Relaxed structures from a DFT study of these cases:
- interstitial C in WSi2 (I4/mmm)
- a neutral Si vacancy in WSi2 (I4/mmm)
- C trapped at a vacancy of Si in WSi2 (I4/mmm)
- a neutral W vacancy in WSi2 (I4/mmm)
- C trapped at a vacancy of W in WSi2 (I4/mmm)
- C migration by the interstitial mechanism in WSi2 (I4/mmm)

They can include metastable forms, forms that only their symmetry keeps from distorting, and reference structures, such as a clean host or a free molecule. Many lattices were held, and may come from another functional. Learned potentials proposed many of the starting structures, and made any amorphous part.

A supercell (1 C, 128 Si and 64 W atoms), relaxed in r2SCAN:
193
Lattice="0 12.8529 -7.8052 0 12.8529 7.8052 12.8529 0 7.8052" pbc="T T T"
W 0 12.896 -7.766
Si -0.001 9.645 -5.189
Si -0.001 12.861 -5.175
Si 3.215 12.852 -5.185
Si -0.001 16.091 -5.116
W 1.604 8.031 -3.901
W 1.611 11.245 -3.898
W 1.611 14.462 -3.89
W 1.624 17.693 -3.872
Si -0.001 6.426 -2.603
Si -0.001 9.639 -2.612
Si 3.212 9.636 -2.613
Si -0.001 12.85 -2.608
Si 3.218 12.85 -2.611
Si 6.424 12.85 -2.619
Si -0.001 16.078 -2.594
Si 3.221 16.07 -2.604
Si -0.001 19.287 -2.601
Si 1.586 4.814 -1.271
Si 1.604 8.027 -1.286
Si 4.82 8.032 -1.291
Si 1.608 11.241 -1.293
Si 4.822 11.242 -1.293
Si 8.028 11.241 -1.292
Si 1.609 14.459 -1.288
Si 4.823 14.46 -1.291
Si 8.02 14.46 -1.297
Si 1.609 17.68 -1.279
Si 4.822 17.676 -1.287
Si 1.606 20.894 -1.284
W -0.001 6.447 0.016
W 3.218 6.424 0.006
W 6.426 6.427 0
W -0.001 9.636 0
W 3.218 9.633 -0.004
W 6.428 9.637 -0.003
W 9.641 9.646 0.001
W -0.001 12.842 -0.012
W 3.222 12.848 -0.008
W 6.433 12.852 -0.005
W 9.643 12.859 -0.008
W -0.001 16.071 -0.001
W 3.219 16.067 -0.003
W 6.433 16.067 -0.003
W -0.001 19.292 0.011
W 3.213 19.284 0.006
W -0.001 22.521 -0.002
W -0.001 3.346 0.197
Si 1.645 1.632 1.338
Si 4.826 4.826 1.292
Si 1.641 4.852 1.336
Si 1.611 8.034 1.294
Si 4.823 8.031 1.288
Si 8.037 8.033 1.29
Si 1.611 11.236 1.277
Si 4.826 11.239 1.282
Si 8.03 11.241 1.288
Si 11.248 11.266 1.292
Si 1.612 14.451 1.272
Si 4.825 14.459 1.283
Si 8.034 14.464 1.29
Si 11.207 14.485 1.338
Si 1.606 17.672 1.294
Si 4.819 17.676 1.289
Si 8.025 17.679 1.292
Si 1.606 20.894 1.292
Si 4.815 20.886 1.29
Si 1.604 24.119 1.292
Si 3.221 3.226 2.629
Si 6.426 3.215 2.612
Si -0.001 6.433 2.635
Si 3.222 6.437 2.625
Si 6.429 6.429 2.614
Si 9.646 6.424 2.616
Si -0.001 9.626 2.604
Si 3.222 9.63 2.606
Si 6.432 9.634 2.61
Si 9.643 9.641 2.614
Si -0.001 12.84 2.573
Si 3.23 12.84 2.587
Si 6.431 12.851 2.608
Si 9.636 12.852 2.621
Si -0.001 16.036 2.597
Si 3.216 16.066 2.604
Si 6.426 16.068 2.611
Si 9.631 16.079 2.629
Si -0.001 19.283 2.62
Si 3.206 19.277 2.616
Si 6.423 19.282 2.613
Si 9.629 19.29 2.624
Si 3.209 22.494 2.614
Si 6.42 22.487 2.61
W 1.642 14.416 3.848
W 4.819 1.607 3.901
W 4.825 4.824 3.906
W 8.032 4.823 3.898
W 1.611 8.036 3.91
W 4.825 8.035 3.906
W 8.036 8.032 3.903
W 11.247 8.031 3.905
W 1.621 11.224 3.88
W 4.829 11.237 3.891
W 8.033 11.245 3.899
W 11.241 11.245 3.907
W 4.828 14.458 3.896
W 8.033 14.46 3.901
W 11.241 14.462 3.915
W 1.601 17.66 3.91
W 4.82 17.676 3.898
W 8.026 17.677 3.906
W 11.228 17.693 3.933
W 4.816 20.885 3.903
W 8.027 20.888 3.906
W 11.241 20.889 3.91
W 4.818 24.098 3.899
Si -0.001 12.793 5.086
Si 6.427 3.216 5.189
Si 9.63 3.226 5.173
Si 3.219 6.434 5.204
Si 6.43 6.428 5.193
Si 9.645 6.424 5.196
Si -0.001 9.637 5.187
Si 3.217 9.636 5.191
Si 6.43 9.636 5.19
Si 9.64 9.636 5.192
Si 3.235 12.814 5.154
Si 6.427 12.85 5.186
Si 9.634 12.85 5.194
Si -0.001 16.005 5.159
Si 3.222 16.079 5.173
Si 6.425 16.069 5.189
Si 9.631 16.07 5.201
Si 3.207 19.276 5.196
Si 6.422 19.281 5.193
Si 9.632 19.287 5.204
Si 6.422 22.489 5.19
Si 9.635 22.489 5.191
Si 11.059 1.563 6.41
Si 1.793 14.416 6.41
Si 8.035 4.824 6.514
Si 11.265 4.814 6.534
Si 4.819 8.035 6.518
Si 8.032 8.032 6.514
Si 11.248 8.027 6.52
Si 4.824 11.241 6.513
Si 8.03 11.242 6.512
Si 11.243 11.241 6.512
Si 1.61 11.261 6.506
Si 4.832 14.46 6.508
Si 8.029 14.46 6.514
Si 11.243 14.459 6.517
Si 4.816 17.677 6.514
Si 8.03 17.676 6.519
Si 11.243 17.68 6.526
Si 8.032 20.887 6.518
Si 11.245 20.894 6.521
Si 11.242 24.114 6.506
C 0 14.725 6.63
W 9.643 3.209 7.798
W 6.426 6.427 7.806
W 9.634 6.424 7.811
W 3.211 9.646 7.806
W 6.423 9.637 7.803
W 9.634 9.633 7.801
W 9.63 12.848 7.797
W 3.209 12.859 7.798
W 6.419 12.852 7.8
W 3.209 16.062 7.798
W 6.419 16.067 7.802
W 9.633 16.067 7.803
W 9.639 19.284 7.811
Si 11.211 4.852 9.141
Si 8.029 8.031 9.093
Si 11.24 8.034 9.099
Si 4.822 11.241 9.093
Si 8.026 11.239 9.087
Si 11.241 11.236 9.082
Si 4.818 14.464 9.095
Si 8.027 14.459 9.088
Si 11.239 14.451 9.077
Si 8.032 17.676 9.094
Si 11.246 17.672 9.1
Si 11.246 20.894 9.097
Si 9.63 9.63 10.411
Si 9.621 12.84 10.392
Si 6.421 12.851 10.413
Si 9.636 16.066 10.409
W 8.023 11.237 11.696
W 11.231 11.224 11.685
W 11.21 14.416 11.653
W 8.024 14.458 11.701
W 11.25 17.66 11.715
Si 9.617 12.814 12.96

A supercell (1 C, 128 Si and 64 W atoms), relaxed in r2SCAN:
193
Lattice="0 12.8529 -7.8052 0 12.8529 7.8052 12.8529 0 7.8052" pbc="T T T"
Si -0.001 9.639 -5.192
Si -0.001 12.854 -5.197
Si 3.212 12.851 -5.19
Si -0.001 16.065 -5.197
W 1.602 11.249 -3.903
W 4.816 11.241 -3.903
W 1.6 14.459 -3.903
W 4.812 14.46 -3.903
W 1.602 17.669 -3.903
Si -0.001 6.425 -2.613
Si 0 9.639 -2.614
Si 3.208 9.64 -2.615
Si 6.411 12.845 -2.612
Si 0 12.854 -2.609
Si 3.212 12.851 -2.616
Si -0.001 16.065 -2.609
Si 3.212 16.068 -2.616
Si -0.001 19.28 -2.614
Si 1.632 4.829 -1.284
Si 1.605 8.035 -1.289
Si 4.819 8.034 -1.29
Si 1.604 11.249 -1.287
Si 4.819 11.239 -1.294
Si 8.013 11.23 -1.283
Si 1.613 14.459 -1.286
Si 4.823 14.46 -1.292
Si 8.01 14.46 -1.285
Si 1.604 17.669 -1.287
Si 4.819 17.68 -1.294
Si 1.605 20.884 -1.289
W -0.001 3.194 -0.038
W 3.225 3.222 0.008
W -0.001 6.423 -0.002
W 3.213 6.428 0
W 6.426 6.434 0
W -0.001 9.644 0.001
W 3.213 9.638 -0.001
W 6.426 9.632 0
W 9.639 9.638 0
W 3.226 12.844 -0.009
W 6.426 12.845 -0.001
W 9.626 12.844 0.008
W -0.001 12.872 0.038
W -0.001 16.047 0.037
W 3.226 16.075 -0.009
W 6.426 16.074 -0.001
W 9.626 16.075 0.008
W -0.001 19.275 0.001
W 3.213 19.281 -0.001
W -0.001 22.496 -0.002
W 3.213 22.49 0
Si 1.613 1.607 1.285
Si 1.604 4.816 1.286
Si 4.819 4.827 1.293
Si 1.605 8.031 1.288
Si 4.819 8.032 1.289
Si 8.033 8.034 1.288
Si 1.632 11.237 1.283
Si 4.839 11.23 1.282
Si 8.033 11.239 1.293
Si 11.248 11.249 1.286
Si 1.682 14.459 1.275
Si 4.843 14.46 1.283
Si 8.029 14.46 1.291
Si 11.238 14.459 1.285
Si 1.632 17.682 1.283
Si 4.839 17.689 1.282
Si 8.033 17.68 1.293
Si 1.605 20.887 1.288
Si 4.819 20.887 1.288
Si 1.604 24.102 1.286
Si 3.212 3.215 2.615
Si 6.411 3.22 2.611
Si -0.001 6.427 2.613
Si 3.208 6.426 2.614
Si 6.418 6.436 2.612
Si 9.629 6.439 2.61
Si -0.001 9.641 2.612
Si 3.223 9.627 2.61
Si 6.434 9.63 2.611
Si 9.644 9.64 2.614
Si -0.001 12.77 2.598
Si 3.284 12.809 2.589
Si 6.441 12.846 2.611
Si 9.64 12.851 2.615
Si 0 16.15 2.597
Si 3.284 16.11 2.589
Si 6.441 16.073 2.61
Si 9.64 16.068 2.615
Si -0.001 19.278 2.612
Si 3.223 19.292 2.61
Si 6.434 19.289 2.611
Si 9.644 19.279 2.614
Si 3.208 22.493 2.613
Si 6.418 22.483 2.611
W 7.976 1.607 3.902
W 4.816 4.825 3.902
W 8.018 4.838 3.902
W 11.23 4.818 3.902
W 1.606 8.038 3.902
W 4.818 8.031 3.902
W 8.034 8.035 3.902
W 11.245 8.028 3.902
W 1.622 11.248 3.902
W 4.834 11.228 3.902
W 8.036 11.241 3.902
W 11.25 11.249 3.902
C -0.001 14.46 3.9
W 1.886 14.46 3.902
W 4.875 14.46 3.902
W 8.04 14.46 3.902
W 11.252 14.459 3.902
W 1.622 17.671 3.902
W 4.834 17.691 3.902
W 8.036 17.678 3.902
W 11.25 17.669 3.902
W 1.606 20.881 3.902
W 4.818 20.888 3.902
W 8.033 20.884 3.902
W 8.018 24.08 3.902
Si 6.411 3.22 5.194
Si 9.568 3.257 5.215
Si 3.208 6.426 5.191
Si 6.418 6.436 5.193
Si 9.629 6.439 5.194
Si -0.001 9.641 5.192
Si 3.223 9.627 5.194
Si 6.434 9.63 5.193
Si 9.644 9.64 5.191
Si -0.001 12.771 5.206
Si 3.284 12.809 5.215
Si 6.441 12.846 5.194
Si 9.64 12.851 5.189
Si 0 16.148 5.206
Si 3.284 16.11 5.215
Si 6.441 16.073 5.193
Si 9.64 16.068 5.189
Si 3.223 19.292 5.194
Si 6.434 19.289 5.193
Si 9.644 19.279 5.19
Si 6.418 22.483 5.193
Si 9.629 22.48 5.194
Si 11.17 1.606 6.529
Si 8.013 4.836 6.522
Si 11.22 4.829 6.522
Si 4.819 8.032 6.516
Si 8.033 8.034 6.516
Si 11.247 8.035 6.516
Si 1.632 11.237 6.522
Si 4.839 11.23 6.522
Si 8.032 11.239 6.511
Si 11.248 11.249 6.518
Si 1.682 14.459 6.529
Si 4.843 14.46 6.521
Si 8.029 14.46 6.513
Si 11.238 14.459 6.52
Si 4.839 17.689 6.522
Si 8.032 17.68 6.511
Si 11.248 17.669 6.518
Si 8.033 20.885 6.516
Si 11.247 20.884 6.516
Si 11.22 24.09 6.521
W 6.426 6.434 7.805
W 9.639 6.428 7.805
W 6.426 9.632 7.805
W 9.639 9.638 7.804
W 3.226 12.844 7.813
W 6.426 12.845 7.805
W 9.626 12.844 7.796
W -0.001 12.872 7.767
W 6.426 16.074 7.805
W 9.626 16.075 7.796
W 9.639 19.281 7.804
Si 11.248 4.817 9.091
Si 8.033 8.032 9.094
Si 11.247 8.031 9.093
Si 4.819 11.239 9.098
Si 8.013 11.23 9.087
Si 11.22 11.237 9.088
Si 4.823 14.459 9.096
Si 8.009 14.46 9.088
Si 11.169 14.459 9.08
Si 8.013 17.689 9.087
Si 11.22 17.682 9.088
Si 11.247 20.887 9.093
Si 9.629 9.627 10.415
Si 6.411 12.845 10.416
Si 9.568 12.809 10.394
Si 9.568 16.11 10.395
W 11.245 8.038 11.707
W 11.23 11.248 11.707
W 10.965 14.459 11.708
Si 9.568 12.808 13.02

A supercell (1 C, 127 Si and 64 W atoms), relaxed in r2SCAN:
192
Lattice="0 12.8529 -7.8052 0 12.8529 7.8052 12.8529 0 7.8052" pbc="T T T"
Si 0 12.844 -5.197
Si 3.198 12.838 -5.189
Si 0 16.064 -5.192
C 0 9.64 -4.627
W 1.565 8.075 -3.912
W 1.565 11.205 -3.912
W 4.808 11.245 -3.9
W 1.606 14.449 -3.9
W 4.816 14.456 -3.902
W 1.607 17.668 -3.902
Si 0 6.428 -2.613
Si 3.212 9.64 -2.613
Si 3.207 12.847 -2.61
Si 0 12.852 -2.613
Si 6.426 12.853 -2.612
Si 0 16.064 -2.612
Si 3.213 16.066 -2.612
Si 0 19.28 -2.616
Si 0 9.64 -2.54
Si 1.607 4.82 -1.288
Si 1.609 8.031 -1.287
Si 4.82 8.033 -1.288
Si 1.609 11.249 -1.287
Si 4.82 11.247 -1.288
Si 8.036 11.246 -1.289
Si 1.607 14.46 -1.288
Si 4.819 14.459 -1.288
Si 8.035 14.457 -1.286
Si 1.606 17.676 -1.289
Si 4.817 17.675 -1.285
Si 1.605 20.887 -1.294
W 0 22.493 -0.064
W 0 3.213 0.001
W 3.212 3.212 0.001
W 0 6.428 -0.002
W 3.213 6.426 0.002
W 6.428 6.428 0.001
W 0 9.64 0.021
W 3.212 9.64 -0.002
W 6.427 9.64 0.001
W 9.648 12.845 0.006
W 0 12.852 -0.002
W 3.213 12.853 0.002
W 6.428 12.852 0.001
W 0 16.067 0.001
W 3.212 16.068 0.001
W 6.426 16.066 0.001
W 9.641 16.064 0.001
W 0 19.28 -0.005
W 3.204 19.288 0.006
W 6.425 19.281 0.001
Si 1.603 1.597 1.29
Si 1.607 4.818 1.29
Si 4.821 4.819 1.29
Si 1.607 8.032 1.292
Si 4.822 8.033 1.29
Si 8.042 8.037 1.291
Si 1.607 11.247 1.292
Si 4.822 11.246 1.29
Si 8.042 11.243 1.291
Si 11.29 11.203 1.295
Si 1.607 14.462 1.29
Si 4.821 14.461 1.29
Si 8.038 14.455 1.291
Si 11.25 14.45 1.29
Si 1.603 17.682 1.291
Si 4.815 17.678 1.291
Si 8.032 17.672 1.29
Si 1.563 20.93 1.295
Si 4.81 20.89 1.291
Si 1.563 24.056 1.295
Si 3.212 3.209 2.614
Si 6.426 3.213 2.615
Si 0 6.426 2.613
Si 3.215 6.425 2.614
Si 6.43 6.427 2.614
Si 9.654 6.442 2.616
Si 0 9.64 2.621
Si 3.213 9.64 2.614
Si 6.429 9.64 2.613
Si 9.649 9.64 2.609
Si 9.655 12.838 2.616
Si 0 12.853 2.613
Si 3.215 12.855 2.614
Si 6.431 12.852 2.614
Si 0 16.069 2.613
Si 3.212 16.07 2.614
Si 6.426 16.066 2.615
Si 9.64 16.062 2.614
Si 0 19.289 2.609
Si 3.198 19.294 2.616
Si 6.422 19.28 2.614
Si 9.638 19.278 2.614
Si 3.204 22.493 2.609
Si 6.424 22.493 2.613
W 8.033 1.607 3.904
W 4.82 4.82 3.904
W 8.036 4.823 3.903
W 11.247 4.831 3.905
W 1.61 8.029 3.899
W 4.824 8.032 3.903
W 8.044 8.034 3.905
W 11.287 8.074 3.893
W 4.824 11.247 3.903
W 8.044 11.246 3.905
W 11.288 11.205 3.893
W 1.61 11.25 3.899
W 11.247 14.449 3.905
W 1.607 14.464 3.903
W 4.82 14.46 3.904
W 8.037 14.456 3.903
W 1.606 17.684 3.905
W 4.816 17.676 3.903
W 8.033 17.673 3.904
W 11.245 17.668 3.903
W 4.808 20.887 3.905
W 8.028 20.885 3.903
W 8.028 24.1 3.903
Si 6.426 3.213 5.193
Si 9.639 3.214 5.193
Si 3.213 6.426 5.194
Si 6.427 6.426 5.193
Si 9.646 6.433 5.195
Si 0 9.64 5.197
Si 3.212 9.64 5.19
Si 6.429 9.64 5.193
Si 9.641 9.64 5.192
Si 9.646 12.847 5.195
Si 0 12.852 5.19
Si 3.213 12.853 5.194
Si 6.427 12.853 5.193
Si 0 16.069 5.193
Si 3.213 16.067 5.193
Si 6.426 16.066 5.193
Si 9.639 16.066 5.193
Si 3.207 19.286 5.195
Si 6.426 19.279 5.193
Si 9.639 19.279 5.194
Si 6.424 22.493 5.193
Si 9.64 22.493 5.19
Si 11.247 1.604 6.516
Si 8.034 4.821 6.517
Si 11.246 4.82 6.517
Si 4.816 8.034 6.516
Si 8.033 8.033 6.517
Si 11.243 8.031 6.518
Si 1.605 11.245 6.512
Si 4.816 11.245 6.516
Si 8.033 11.247 6.517
Si 11.243 11.249 6.518
Si 1.606 14.457 6.516
Si 4.817 14.457 6.52
Si 8.034 14.459 6.517
Si 11.246 14.46 6.517
Si 4.819 17.674 6.517
Si 8.036 17.675 6.52
Si 11.247 17.676 6.516
Si 8.036 20.887 6.516
Si 11.247 20.887 6.512
Si 11.247 24.098 6.512
W 9.639 6.426 7.807
W 3.213 9.64 7.8
W 6.426 9.64 7.806
W 9.641 9.64 7.803
W 3.205 12.845 7.812
W 0 12.853 7.8
W 6.424 12.852 7.806
W 9.639 12.853 7.807
W 6.426 16.066 7.807
W 9.641 16.068 7.806
W 9.648 19.288 7.812
W 9.64 22.493 7.8
Si 11.246 4.818 9.095
Si 8.031 8.033 9.096
Si 11.245 8.032 9.098
Si 4.81 11.243 9.096
Si 8.031 11.246 9.095
Si 11.245 11.247 9.098
Si 4.815 14.455 9.097
Si 8.032 14.461 9.096
Si 11.246 14.462 9.095
Si 8.038 17.678 9.097
Si 11.25 17.682 9.096
Si 11.29 20.93 9.1
Si 9.639 9.64 10.419
Si 6.422 12.852 10.419
Si 9.638 12.854 10.419
Si 9.64 16.07 10.419
W 11.242 8.03 11.704
W 11.242 11.25 11.704
W 11.245 14.464 11.708
Si 9.639 12.853 12.999

A supercell (1 C, 128 Si and 63 W atoms), relaxed in r2SCAN:
192
Lattice="0 12.8529 -7.8052 0 12.8529 7.8052 12.8529 0 7.8052" pbc="T T T"
Si -0.001 9.673 -5.211
Si 3.179 12.853 -5.211
Si -0.001 16.032 -5.211
Si -0.001 12.853 -4.852
W 1.604 8.04 -3.903
W 1.617 11.235 -3.856
W 4.812 11.248 -3.903
W 1.617 14.47 -3.856
W 4.813 14.458 -3.903
W 1.604 17.666 -3.903
Si -0.001 6.426 -2.616
Si -0.001 9.636 -2.601
Si 3.219 9.633 -2.609
Si 3.216 12.853 -2.6
Si 6.426 12.853 -2.616
Si -0.001 16.069 -2.6
Si 3.219 16.072 -2.609
Si -0.001 19.279 -2.616
Si -0.001 12.853 -2.492
Si 1.617 4.818 -1.299
Si 1.605 8.028 -1.288
Si 4.822 8.03 -1.29
Si 1.618 11.234 -1.27
Si 4.824 11.247 -1.288
Si 8.034 11.235 -1.299
Si 1.618 14.471 -1.27
Si 4.824 14.459 -1.288
Si 8.034 14.47 -1.299
Si 1.605 17.678 -1.288
Si 4.822 17.676 -1.29
Si 1.616 20.888 -1.299
W -0.001 3.239 -0.021
W -0.001 6.413 -0.006
W 3.211 6.433 -0.001
W 6.426 6.426 -0.001
W -0.001 9.636 0.012
W 3.214 9.638 0.004
W 6.419 9.641 -0.001
W -0.001 12.853 0.037
W 3.216 12.853 0.013
W 6.439 12.853 -0.006
W 9.613 12.853 -0.021
W -0.001 16.069 0.013
W 3.214 16.067 0.004
W 6.419 16.065 -0.001
W -0.001 19.293 -0.005
W 3.211 19.272 -0.001
W -0.001 22.467 -0.021
Si 1.402 1.403 1.185
Si 11.449 11.45 1.185
C 12.852 12.852 1.176
Si 11.449 14.256 1.185
Si 1.402 24.303 1.185
Si 1.613 4.793 1.289
Si 4.817 4.818 1.286
Si 1.607 8.024 1.29
Si 4.822 8.03 1.29
Si 8.034 8.035 1.286
Si 1.609 11.243 1.302
Si 4.827 11.245 1.29
Si 8.059 11.239 1.289
Si 1.609 14.463 1.302
Si 4.827 14.461 1.29
Si 8.059 14.467 1.289
Si 1.607 17.681 1.29
Si 4.822 17.675 1.29
Si 8.034 17.671 1.286
Si 1.613 20.912 1.289
Si 4.817 20.888 1.286
Si 3.181 3.182 2.592
Si 6.419 3.21 2.609
Si -0.001 6.413 2.608
Si 3.21 6.419 2.609
Si 6.426 6.426 2.612
Si 9.642 6.433 2.609
Si -0.001 9.63 2.615
Si 3.216 9.636 2.615
Si 6.433 9.642 2.609
Si 9.67 9.671 2.592
Si -0.001 12.853 2.641
Si 3.222 12.853 2.615
Si 6.439 12.853 2.608
Si 9.672 12.853 2.594
Si 9.67 16.035 2.592
Si -0.001 16.076 2.615
Si 3.216 16.07 2.615
Si 6.433 16.063 2.609
Si -0.001 19.293 2.608
Si 3.21 19.286 2.609
Si 6.426 19.279 2.612
Si 9.642 19.272 2.609
Si 3.181 22.523 2.592
Si 6.419 22.495 2.609
W 4.816 4.816 3.897
W 8.03 4.822 3.902
W 1.608 8.027 3.894
W 4.821 8.031 3.902
W 8.036 8.036 3.897
W 11.247 8.04 3.902
W 1.604 11.248 3.91
W 4.825 11.244 3.894
W 8.039 11.248 3.902
W 11.235 11.236 3.949
W 1.604 14.458 3.91
W 4.825 14.462 3.894
W 8.039 14.458 3.902
W 11.235 14.47 3.949
W 1.608 17.679 3.894
W 4.821 17.675 3.902
W 8.036 17.669 3.897
W 11.247 17.666 3.902
W 4.816 20.889 3.897
W 8.03 20.883 3.902
Si 6.422 3.216 5.189
Si 9.649 3.203 5.197
Si 3.215 6.423 5.189
Si 6.426 6.426 5.191
Si 9.636 6.43 5.189
Si -0.001 9.631 5.193
Si 3.202 9.65 5.197
Si 6.429 9.637 5.189
Si 9.633 9.634 5.196
Si -0.001 12.853 5.23
Si 3.221 12.853 5.193
Si 6.426 12.853 5.189
Si 9.636 12.853 5.205
Si -0.001 16.075 5.193
Si 3.202 16.056 5.197
Si 6.429 16.069 5.189
Si 9.633 16.072 5.196
Si 3.215 19.283 5.189
Si 6.426 19.279 5.191
Si 9.636 19.276 5.189
Si 6.422 22.49 5.189
Si 9.649 22.503 5.197
Si 11.27 1.582 6.53
Si 8.044 4.808 6.518
Si 11.235 4.818 6.506
Si 4.808 8.044 6.518
Si 8.029 8.03 6.515
Si 11.246 8.028 6.517
Si 4.817 11.236 6.506
Si 8.027 11.247 6.517
Si 11.234 11.234 6.535
Si 1.581 11.271 6.53
Si 1.581 14.435 6.53
Si 4.817 14.47 6.506
Si 8.027 14.459 6.517
Si 11.234 14.471 6.535
Si 4.808 17.661 6.518
Si 8.029 17.676 6.515
Si 11.246 17.678 6.517
Si 8.044 20.897 6.518
Si 11.235 20.888 6.506
Si 11.27 24.124 6.53
W 9.62 3.232 7.789
W 6.426 6.426 7.804
W 9.64 6.433 7.804
W 3.231 9.621 7.789
W 6.433 9.641 7.804
W 9.637 9.638 7.809
W 3.238 12.853 7.784
W 6.412 12.853 7.8
W 9.636 12.853 7.818
W 3.231 16.084 7.789
W 6.433 16.064 7.804
W 9.638 16.067 7.809
W 9.64 19.272 7.804
W 9.62 22.474 7.789
Si 11.238 4.793 9.094
Si 8.03 8.03 9.095
Si 11.244 8.024 9.095
Si 4.793 11.239 9.094
Si 8.024 11.245 9.095
Si 11.242 11.243 9.107
Si 4.793 14.466 9.094
Si 8.024 14.461 9.095
Si 11.242 14.463 9.107
Si 8.03 17.675 9.095
Si 11.244 17.681 9.095
Si 11.238 20.912 9.094
Si 9.635 9.636 10.42
Si 6.412 12.853 10.413
Si 9.629 12.853 10.42
Si 9.635 16.07 10.42
W 11.243 8.027 11.699
W 8.026 11.244 11.699
W 11.247 11.247 11.715
W 8.026 14.462 11.699
W 11.247 14.458 11.715
W 11.243 17.679 11.699
Si 9.63 12.853 12.998

A supercell (1 C, 128 Si and 63 W atoms), relaxed in r2SCAN:
192
Lattice="0 12.8529 -7.8052 0 12.8529 7.8052 12.8529 0 7.8052" pbc="T T T"
Si 3.233 12.843 -5.179
Si 0 16.043 -5.191
W 1.601 8.045 -3.904
W 4.827 11.241 -3.892
W 1.616 11.26 -3.908
W 1.604 14.446 -3.91
W 4.824 14.463 -3.893
Si 0.004 9.632 -2.612
Si 3.211 9.639 -2.61
Si 3.222 12.849 -2.606
Si 0 12.851 -2.587
Si 6.43 12.851 -2.61
Si 3.215 16.067 -2.611
Si 0 19.286 -2.614
Si 1.618 4.809 -1.295
Si 1.606 8.03 -1.287
Si 4.818 8.031 -1.285
Si 1.608 11.244 -1.284
Si 4.822 11.241 -1.285
Si 8.023 11.228 -1.296
Si 8.043 14.447 -1.286
Si 1.612 14.465 -1.287
Si 4.829 14.459 -1.283
Si 1.607 17.684 -1.29
Si 4.821 17.676 -1.289
Si 1.601 20.913 -1.286
W -0.001 3.123 -0.01
W 0.001 6.39 -0.002
W 3.208 6.423 0
W 6.42 6.425 0.001
W 0.004 9.633 0.013
W 3.206 9.64 0.006
W 6.413 9.64 0.005
W 6.436 12.845 0.004
W 0.004 12.855 0.006
W 3.216 12.853 0.003
W 9.615 12.864 -0.018
W 0.002 16.081 -0.006
W 3.215 16.068 -0.002
W 6.431 16.066 0.002
W 3.212 19.281 0.001
W 0.026 22.544 -0.031
Si 12.232 12.325 0.406
Si 1.678 1.609 1.322
Si 1.605 4.791 1.284
Si 4.819 4.82 1.288
Si 1.608 8.026 1.291
Si 4.819 8.034 1.291
Si 8.021 8.024 1.305
Si 1.61 11.247 1.297
Si 4.829 11.243 1.291
Si 8.081 11.229 1.292
Si 1.613 14.47 1.284
Si 4.828 14.458 1.289
Si 8.033 14.452 1.307
Si 11.152 14.501 1.35
Si 1.607 17.69 1.285
Si 4.822 17.676 1.286
Si 8.034 17.672 1.288
Si 1.602 20.907 1.301
Si 4.829 20.878 1.293
Si 1.648 24.106 1.276
Si 3.216 3.21 2.617
Si 6.429 3.22 2.615
Si 0.001 6.421 2.613
Si 3.21 6.424 2.613
Si 6.423 6.429 2.614
Si 9.645 6.448 2.607
Si 0.001 9.642 2.624
Si 3.217 9.64 2.616
Si 6.439 9.643 2.612
Si 9.729 9.733 2.577
Si 12.754 9.737 2.576
Si 9.711 12.74 2.588
Si 6.444 12.842 2.613
Si 3.224 12.856 2.611
Si 0 16.079 2.596
Si 3.223 16.074 2.604
Si 6.427 16.066 2.614
Si 9.626 16.067 2.626
Si 3.212 19.286 2.611
Si 6.425 19.275 2.612
Si 9.643 19.275 2.611
Si 3.205 22.496 2.618
Si 6.43 22.486 2.615
Si 12.79 12.798 2.68
W 8.028 1.613 3.9
W 1.607 4.816 3.902
W 4.819 4.82 3.904
W 8.032 4.824 3.901
W 1.61 8.035 3.9
W 4.818 8.031 3.903
W 8.037 8.036 3.902
W 11.248 8.03 3.909
W 4.817 11.242 3.901
W 8.023 11.244 3.916
W 1.595 11.275 3.937
W 1.627 14.475 3.887
W 4.824 14.461 3.901
W 8.036 14.456 3.907
W 11.246 14.467 3.909
W 1.606 17.677 3.897
W 4.818 17.673 3.902
W 8.031 17.672 3.903
W 11.246 17.674 3.902
W 4.817 20.884 3.904
W 8.025 20.872 3.894
W 11.245 11.248 3.99
Si 6.429 3.215 5.195
Si 9.626 3.231 5.173
Si 3.211 6.429 5.192
Si 6.432 6.433 5.189
Si 9.642 6.433 5.188
Si 12.851 6.431 5.187
Si 3.221 9.635 5.192
Si 6.434 9.633 5.191
Si 9.636 9.635 5.193
Si -0.001 9.653 5.197
Si 6.432 12.849 5.19
Si 3.232 12.86 5.196
Si 9.625 12.854 5.197
Si 0.002 16.09 5.163
Si 3.216 16.071 5.182
Si 6.434 16.062 5.19
Si 9.635 16.069 5.197
Si 12.851 16.071 5.193
Si 3.205 19.288 5.188
Si 6.423 19.279 5.193
Si 9.639 19.276 5.191
Si 6.422 22.485 5.195
Si 9.604 22.458 5.176
Si 11.165 1.6 6.458
Si 8.026 4.825 6.516
Si 11.235 4.816 6.507
Si 4.826 8.028 6.516
Si 8.038 8.03 6.516
Si 11.246 8.033 6.518
Si 1.699 11.198 6.531
Si 4.836 11.231 6.509
Si 8.036 11.241 6.519
Si 11.241 11.242 6.523
Si 1.668 14.383 6.519
Si 4.829 14.465 6.513
Si 8.03 14.46 6.519
Si 11.241 14.463 6.522
Si 4.824 17.676 6.516
Si 8.032 17.679 6.517
Si 11.244 17.681 6.514
Si 8.035 20.888 6.519
Si 11.231 20.889 6.51
Si 11.082 23.944 6.532
W 9.644 3.216 7.802
W 6.428 6.424 7.804
W 9.643 6.422 7.804
W 3.241 9.626 7.812
W 6.433 9.634 7.808
W 9.643 9.636 7.816
W 3.255 12.837 7.821
W 6.417 12.851 7.81
W 9.636 12.854 7.812
W 3.216 16.062 7.802
W 6.426 16.068 7.806
W 9.636 16.069 7.803
W 9.643 19.271 7.807
W 12.849 19.314 7.802
W 9.575 22.431 7.768
Si 11.246 4.796 9.091
Si 8.035 8.028 9.094
Si 11.247 8.025 9.094
Si 4.836 11.228 9.109
Si 8.03 11.243 9.095
Si 11.243 11.246 9.1
Si 4.834 14.468 9.107
Si 8.03 14.463 9.093
Si 11.239 14.472 9.084
Si 8.032 17.683 9.093
Si 11.243 17.693 9.089
Si 11.235 20.956 9.092
Si 9.636 9.636 10.418
Si 6.427 12.852 10.423
Si 9.629 12.858 10.415
Si 12.848 12.874 10.396
Si 9.629 16.081 10.403
Si 12.844 19.305 10.412
W 11.247 8.033 11.699
W 8.031 11.243 11.699
W 11.251 11.263 11.744
W 11.223 14.487 11.674
W 11.245 17.676 11.701
Si 12.84 12.932 12.917
Si 9.632 12.859 12.998
C 12.822 13.605 14.754
